Computed values

PBEsol gives the (100) surface of Sc3Ga2N5 in C2/m (13.5 Å film) a calculated smallest valence-to-conduction band gap at the same k-point of 0.908 eV.